Computed values

Q: What does WC give for AlBN2 (P-4m2) (+3% biaxial strain in the (110) plane)?
A: The conduction-band effective mass is 0.41 mₑ.

Q: What does PBE0@PBE give for Rb2Sn2O3 (R-3m) (+3.6% shear strain between [1-100] and [0001])?
A: The calculated Eg is 2.3 eV.